Calculated properties

When GeBiSb3Te7 (P3m1) (-0.75% biaxial strain in the (0001) plane) is calculated with r2SCAN+rVV10, the ε⊥ (normal to the (0001) plane) is 0.834 %.